First-principles data

With DFT-r2SCAN, we obtain for Cd8Te3Se5 (#8) (remark: doubtful: it includes the strain energy of another functional's geometry) an enthalpy of mixing ΔH_mix from the P63mc end members CdTe and CdSe of 10.68 meV/atom.